formula, space group, system, method, result
Ir3PtMn, R3m, at 2.5 GPa, PBEsol, density of states within about 0.2 eV of the Fermi level 1.088 states/eV per atom; spin polarisation near the Fermi level 2.65 %; largest spin moment on one atom 0.984 μB
PdHg2Zn2, "R-3m, no. 166", -, r²SCAN+SOC, density of states within about 0.2 eV of the Fermi level 0.262 states/eV per atom